First-principles data

Formula  Space group  System  Theory  Computed smallest direct gap [eV]
Sn₂ZnO₃  Pmn2₁, No. 31  2D sheet, 1 layer thick  r²SCAN+D3(BJ)  2.605